Formula; Case; Functional; Remark; Result
amorphous oxide with a metal composition of In:Ga:Zn = 1:2:1; "O atom (neighbours Zn at 1.93 Å (which has 5 O), Zn at 1.99 Å (4 O), Zn at 2.02 Å (4 O), In at 2.22 Å (4 O); 2.91 Å from the defect) at an O vacancy holding one H (charge 0; as H on metal; the missing O was bonded to 1 In, 2 Ga and 1 Zn; nearest metals Ga at 1.7 Å, In at 1.8 Å, Ga at 2.1 Å, Zn at 2.6 Å and Zn at 3.6 Å)"; r2SCAN; "a learned potential made the glass; this form is never the stable one in HSE06"; "net s spin on the atom (in its PAW sphere) 0.004 electrons; net p spin on the atom (in its PAW sphere) 0.048 electrons"
low-density amorphous structure of InGaZnO₄ at 4.75 grams per cubic centimetre; "In atom (neighbours O at 2.06, 2.11, 2.11, 2.20 and 2.23 Å; nearest metal Ga at 3.02 Å; 2.31 Å from the defect) at an O vacancy (charge +1; the missing O was bonded to 2 In and 1 Ga; nearest metals Ga at 1.7 Å, In at 2.3 Å, In at 2.3 Å, Ga at 3.3 Å and Zn at 3.3 Å)"; HSE06 on r2SCAN geometries; "a learned potential made the glass; this form is never the stable one in HSE06"; "net s spin on the atom (in its PAW sphere) 0.010 electrons; net p spin on the atom (in its PAW sphere) 0.002 electrons; net d spin on the atom (in its PAW sphere) 0.001 electrons"
amorphous Ga-Zn oxide (Ga:Zn = 1:2); "O atom (neighbours Ga at 1.83 Å (which has 3 O), Zn at 1.95 Å (4 O), Zn at 2.01 Å (4 O); 3.25 Å from the defect) at an O vacancy (charge +1; the missing O was bonded to 1 Ga and 3 Zn; nearest metals Ga at 1.7 Å, Zn at 1.8 Å, Zn at 2.6 Å, Zn at 2.6 Å and Zn at 3.5 Å)"; HSE06 on r2SCAN geometries; "a learned potential made the glass; this form is never the stable one in HSE06"; "net s spin on the atom (in its PAW sphere) 0.005 electrons; net p spin on the atom (in its PAW sphere) 0.059 electrons"
amorphous Ga-Zn mixed oxide with a molar Ga-to-Zn ratio of 1:5; "Ga atom (neighbours O at 1.83, 1.84 and 1.90 Å; nearest metal Zn at 2.72 Å; 1.83 Å from the defect) with the most spin in its sphere at an O vacancy (charge +1; the missing O was bonded to 1 Ga and 3 Zn; nearest metals Ga at 1.8 Å, Zn at 2.3 Å, Zn at 2.3 Å, Zn at 2.4 Å and Zn at 3.5 Å)"; LAK on r2SCAN geometries; "a learned potential made the glass; this form is never the stable one in HSE06"; "net s spin on the atom (in its PAW sphere) 0.090 electrons; net p spin on the atom (in its PAW sphere) 0.099 electrons; net d spin on the atom (in its PAW sphere) 0.006 electrons"
amorphous In-Ga-Zn oxide (In:Ga:Zn = 1:3:6); "Ga atom (neighbours O at 1.83, 1.84 and 1.92 Å; nearest metal Ga at 2.95 Å; 1.56 Å from the defect) with the most spin in its sphere at an O vacancy (charge +1; the missing O was bonded to 2 Ga and 1 Zn; nearest metals Ga at 1.5 Å, Ga at 1.6 Å, Zn at 3.0 Å, Zn at 3.1 Å and Zn at 3.5 Å)"; HSE06 on r2SCAN geometries; "a learned potential made the glass; this form is never the stable one in HSE06"; "net s spin on the atom (in its PAW sphere) 0.081 electrons; net p spin on the atom (in its PAW sphere) 0.089 electrons; net d spin on the atom (in its PAW sphere) 0.012 electrons"
amorphous In-Ga mixed oxide with a molar In-to-Ga ratio of 1:1; "H atom (neighbours Ga at 1.58 Å (which has 3 O), In at 2.29 Å (5 O); nearest O at 2.75 and 2.84 Å) at an O vacancy holding one H (charge 0; as H on metal; the missing O was bonded to 2 In and 1 Ga; nearest metals Ga at 1.8 Å, In at 2.3 Å, In at 2.6 Å, In at 3.7 Å and In at 3.7 Å)"; r2SCAN; "a learned potential made the glass; it may ionize in a larger cell; this form is never the stable one in HSE06"; net s spin on the atom (in its PAW sphere) 0.004 electrons
amorphous Ga-Zn oxide (Ga:Zn = 2:1); "Ga atom (neighbours O at 1.87, 1.91, 1.95 and 2.01 Å; nearest metal Ga at 2.81 Å; 1.75 Å from the defect) with the most spin in its sphere at an O vacancy (charge +1; the missing O was bonded to 3 Ga; nearest metals Ga at 1.8 Å, Ga at 1.9 Å, Ga at 2.7 Å, Ga at 3.4 Å and Zn at 3.4 Å)"; HSE06 on r2SCAN geometries; "a learned potential made the glass; this form is never the stable one in HSE06"; "net s spin on the atom (in its PAW sphere) 0.072 electrons; net p spin on the atom (in its PAW sphere) 0.064 electrons; net d spin on the atom (in its PAW sphere) 0.011 electrons"
amorphous In-Ga mixed oxide with a molar In-to-Ga ratio of 1:5; "O atom (neighbours Ga at 1.82 Å (which has 4 O), Ga at 1.83 Å (4 O), In at 2.14 Å (4 O); 5.56 Å from the defect) at an O vacancy holding one H (charge 0; as H on metal; the missing O was bonded to 1 In and 2 Ga; nearest metals Ga at 1.8 Å, In at 2.1 Å, Ga at 2.7 Å, Ga at 3.5 Å and Ga at 3.6 Å)"; HSE06 on r2SCAN geometries; "a learned potential made the glass; it may ionize in a larger cell; this form is never the stable one in HSE06"; "net s spin on the atom (in its PAW sphere) 0.020 electrons; net p spin on the atom (in its PAW sphere) 0.029 electrons"
amorphous oxide with a metal composition of In:Ga:Zn = 1:3:2; "Zn atom (neighbours O at 1.88, 1.94, 1.95 and 2.36 Å; nearest metal Ga at 2.96 Å; 4.4 Å from the defect) at an O vacancy (charge +1; the missing O was bonded to 3 Ga; nearest metals Ga at 1.9 Å, Ga at 1.9 Å, Ga at 2.1 Å, Ga at 3.5 Å and Ga at 3.6 Å)"; r2SCAN; "a learned potential made the glass; this form is never the stable one in HSE06"; "net s spin on the atom (in its PAW sphere) 0.004 electrons; net p spin on the atom (in its PAW sphere) 0.002 electrons; net d spin on the atom (in its PAW sphere) 0.002 electrons"
amorphous oxide with a metal composition of In:Ga:Zn = 5:1:3; "In atom (neighbours O at 2.07, 2.07, 2.09 and 2.17 Å; nearest metal Zn at 3.00 Å; 1.93 Å from the defect) at an O vacancy (charge +1; the missing O was bonded to 4 In; nearest metals In at 1.9 Å, In at 2.1 Å, In at 2.1 Å, In at 2.5 Å and Zn at 3.2 Å)"; r2SCAN; "a learned potential made the glass; the structure isn't a minimum in HSE06; it may ionize in a larger cell; this form is never the stable one in HSE06"; "net s spin on the atom (in its PAW sphere) 0.026 electrons; net p spin on the atom (in its PAW sphere) 0.023 electrons; net d spin on the atom (in its PAW sphere) 0.008 electrons"
amorphous Ga2O3; "O atom (neighbours Ga at 1.85 Å (which has 4 O), Ga at 1.89 Å (5 O), Ga at 1.91 Å (3 O); 3.06 Å from the defect) at an O vacancy (charge +1; the missing O was bonded to 3 Ga; nearest metals Ga at 1.8 Å, Ga at 2.1 Å, Ga at 3.0 Å, Ga at 3.2 Å and Ga at 3.3 Å)"; LAK on r2SCAN geometries; "a learned potential made the glass; this form is never the stable one in HSE06"; "net s spin on the atom (in its PAW sphere) 0.007 electrons; net p spin on the atom (in its PAW sphere) 0.071 electrons"
amorphous oxide with a metal composition of In:Ga:Zn = 4:2:3; "In atom (neighbours O at 2.08, 2.10, 2.11 and 2.13 Å; nearest metal Zn at 3.02 Å; 4.91 Å from the defect) at an O vacancy (charge +1; the missing O was bonded to 2 In and 2 Zn; nearest metals In at 1.9 Å, Zn at 2.2 Å, In at 2.3 Å, Zn at 2.6 Å and In at 3.4 Å)"; HSE06 on r2SCAN geometries; "a learned potential made the glass; this form is never the stable one in HSE06"; "net s spin on the atom (in its PAW sphere) 0.001 electrons; net p spin on the atom (in its PAW sphere) 0.001 electrons; net d spin on the atom (in its PAW sphere) 0.000 electrons"
amorphous Ga-Zn oxide (Ga:Zn = 1:1); "Zn atom (neighbours O at 1.90, 1.97 and 1.99 Å; nearest metal Ga at 2.90 Å; 1.87 Å from the defect) with the most spin in its sphere at an O vacancy (charge +1; the missing O was bonded to 1 Ga and 3 Zn; nearest metals Zn at 1.9 Å, Zn at 1.9 Å, Ga at 2.0 Å, Zn at 2.1 Å and Zn at 3.7 Å)"; r2SCAN; "a learned potential made the glass; this form is never the stable one in HSE06"; "net s spin on the atom (in its PAW sphere) 0.031 electrons; net p spin on the atom (in its PAW sphere) 0.034 electrons; net d spin on the atom (in its PAW sphere) 0.008 electrons"
amorphous oxide with a metal composition of In:Ga:Zn = 3:1:1; "In atom (neighbours O at 2.05, 2.11, 2.14, 2.15 and 2.38 Å; nearest metal In at 3.25 Å; 5.52 Å from the defect) at an O vacancy (charge +1; the missing O was bonded to 4 In; nearest metals In at 2.2 Å, In at 2.2 Å, In at 2.3 Å, In at 2.3 Å and Ga at 3.8 Å)"; LAK on r2SCAN geometries; "a learned potential made the glass; it may ionize in a larger cell; this form is never the stable one in HSE06"; "net s spin on the atom (in its PAW sphere) 0.002 electrons; net p spin on the atom (in its PAW sphere) 0.002 electrons; net d spin on the atom (in its PAW sphere) 0.000 electrons"
amorphous In-Ga-Zn oxide (In:Ga:Zn = 2:3:1); "In atom (neighbours O at 2.01, 2.02, 2.11 and 2.16 Å; nearest metal Ga at 3.34 Å; 4.11 Å from the defect) at an O vacancy (charge +1; the missing O was bonded to 1 In and 2 Ga; nearest metals Ga at 1.7 Å, In at 2.1 Å, Ga at 2.3 Å, Ga at 3.2 Å and Ga at 3.7 Å)"; r2SCAN; "a learned potential made the glass; this form is never the stable one in HSE06"; "net s spin on the atom (in its PAW sphere) 0.002 electrons; net p spin on the atom (in its PAW sphere) 0.001 electrons; net d spin on the atom (in its PAW sphere) 0.000 electrons"
amorphous oxide with a metal composition of In:Ga:Zn = 1:1:4; "O atom (neighbours Zn at 1.89 Å (which has 3 O), Zn at 1.95 Å (4 O), Zn at 1.99 Å (4 O), Zn at 2.19 Å (4 O); 2.89 Å from the defect) at an O vacancy holding one H (charge 0; as H on metal; the missing O was bonded to 4 Zn; nearest metals Zn at 1.5 Å, Zn at 2.3 Å, Zn at 2.9 Å, Zn at 3.1 Å and Zn at 3.2 Å)"; r2SCAN; "a learned potential made the glass; it may ionize in a larger cell; this form is never the stable one in HSE06"; "net s spin on the atom (in its PAW sphere) 0.005 electrons; net p spin on the atom (in its PAW sphere) 0.038 electrons"
amorphous In-Zn mixed oxide with a molar In-to-Zn ratio of 5:1; "In atom (neighbours O at 2.07, 2.11, 2.11, 2.18, 2.40 and 2.44 Å; nearest metal In at 3.12 Å; 4.98 Å from the defect) at an O vacancy holding one H (charge 0; as H on metal; the missing O was bonded to 3 In and 1 Zn; nearest metals Zn at 2.1 Å, In at 2.1 Å, In at 2.2 Å, In at 2.4 Å and In at 3.4 Å)"; HSE06 on r2SCAN geometries; "a learned potential made the glass; it may ionize in a larger cell; this form is never the stable one in HSE06"; "net s spin on the atom (in its PAW sphere) 0.002 electrons; net p spin on the atom (in its PAW sphere) 0.001 electrons; net d spin on the atom (in its PAW sphere) 0.000 electrons"
amorphous In-Ga mixed oxide with a molar In-to-Ga ratio of 1:2; "In atom (neighbours O at 2.11, 2.17 and 2.23 Å; H at 2.11 Å; nearest metal Ga at 3.19 Å; 2.07 Å from the defect) with the most spin in its sphere at an O vacancy holding one H (charge 0; as H on metal; the missing O was bonded to 1 In and 3 Ga; nearest metals Ga at 2.1 Å, In at 2.1 Å, Ga at 2.3 Å, Ga at 2.4 Å and Ga at 3.3 Å)"; r2SCAN; "a learned potential made the glass; this form is never the stable one in HSE06"; "net s spin on the atom (in its PAW sphere) 0.212 electrons; net p spin on the atom (in its PAW sphere) 0.079 electrons; net d spin on the atom (in its PAW sphere) -0.004 electrons"
amorphous oxide with a metal composition of In:Ga:Zn = 10:1:1; "In atom (neighbours O at 2.15, 2.17, 2.17, 2.19, 2.20 and 2.26 Å; nearest metal Ga at 3.02 Å; 5.28 Å from the defect) at an O vacancy (charge +1; the missing O was bonded to 3 In; nearest metals In at 1.7 Å, In at 2.1 Å, In at 2.7 Å, In at 3.0 Å and In at 3.5 Å)"; HSE06 on r2SCAN geometries; "a learned potential made the glass; the structure isn't a minimum in HSE06; this form is never the stable one in HSE06"; "net s spin on the atom (in its PAW sphere) 0.001 electrons; net p spin on the atom (in its PAW sphere) 0.001 electrons; net d spin on the atom (in its PAW sphere) 0.001 electrons"
amorphous Ga-Zn mixed oxide with a molar Ga-to-Zn ratio of 5:1; "O atom (neighbours Ga at 1.81 Å (which has 5 O), Ga at 1.81 Å (4 O), Ga at 2.28 Å (4 O); 4.45 Å from the defect) at an O vacancy holding one H (charge 0; as H on metal; the missing O was bonded to 3 Ga; nearest metals Ga at 1.8 Å, Ga at 1.9 Å, Ga at 2.3 Å, Ga at 2.9 Å and Ga at 3.3 Å)"; HSE06 on r2SCAN geometries; "a learned potential made the glass; this form is never the stable one in HSE06"; "net s spin on the atom (in its PAW sphere) 0.004 electrons; net p spin on the atom (in its PAW sphere) 0.039 electrons"
amorphous oxide with a metal composition of In:Ga:Zn = 5:1:6; "H atom (neighbours Zn at 1.72 Å (which has 3 O), Zn at 1.79 Å (3 O); nearest O at 2.58 and 2.65 Å) with the most spin in its sphere at interstitial H (charge 0; as H on metal; nearest metals Zn at 1.7 Å, Zn at 1.8 Å, Ga at 2.9 Å, In at 3.0 Å and Zn at 3.1 Å)"; HSE06 on r2SCAN geometries; "a learned potential made the glass; the structure isn't a minimum in HSE06; this form is never the stable one in HSE06"; net s spin on the atom (in its PAW sphere) 0.187 electrons
amorphous oxide with a metal composition of In:Ga:Zn = 1:4:1; "O atom (neighbours Ga at 1.88 Å (which has 4 O), Ga at 1.88 Å (4 O), In at 2.16 Å (5 O); 2.19 Å from the defect) at an O vacancy (charge +1; the missing O was bonded to 1 In and 2 Ga; nearest metals Ga at 1.8 Å, Ga at 1.9 Å, In at 2.2 Å, Ga at 3.0 Å and Ga at 3.2 Å)"; HSE06 on r2SCAN geometries; "a learned potential made the glass; this form is never the stable one in HSE06"; "net s spin on the atom (in its PAW sphere) 0.008 electrons; net p spin on the atom (in its PAW sphere) 0.094 electrons"